formula, symmetry, case, method, remark, result
FeGe4P4, P1, -, r2SCAN, signs depend on the cell's orientation, nonlinear optical coefficient d14 -22.5 pm/V; nonlinear optical coefficient d32 -19.7 pm/V; nonlinear optical coefficient d31 -17.2 pm/V; nonlinear optical coefficient d13 0.87 pm/V
CaZnSi2N4, I-4, -, r2SCAN, without LO-TO splitting, maximum zone-center phonon frequency (no LO-TO splitting) 911 1/cm
IrGeP, Pmn21, at 600 K, r2SCAN, -, median mean free path of heat carriers 46 nm; median vg (heat carriers) 2.8 km s⁻¹; median phonon scattering time for heat-carrying modes 15 ps
BaLaCuS3, Pnma, absolute temperature 300 K, r2SCAN, -, 50% thermal conductivity accumulation frequency 42 1/cm; 90% thermal conductivity accumulation frequency 95 1/cm